Computed values

Within DFT (PBE), U3IrPt2Sn3 (space group P-62m) is found to have a formation energy of -0.47 eV/atom. Within DFT (r2SCAN), KMnGe (space group P4/nmm) is found to have a formation energy of -0.19 eV/atom. Within hybrid DFT (HSE06), Pb2TiSnO6 (space group R3m) is found to have a formation energy of -1.85 eV/atom. CsMn2Zn2As3 (space group P4mm) was studied in DFT (r2SCAN), where its formation energy equals -0.50 eV/atom. Within DFT (r2SCAN), Fe3NiSb4 (space group P63/mmc) is found to have a formation energy of 0.01 eV/atom. Within r2SCAN+rVV10, Cs2Ba4I9 (space group P-1) is found to have a formation energy of -1.93 eV/atom. Within r2SCAN+rVV10, Hg4OF2 (space group Cc) is found to have a formation energy of -0.90 eV/atom. Within DFT (r2SCAN), Mg2NbN3 (space group Cmcm) is found to have a formation energy of -1.23 eV/atom.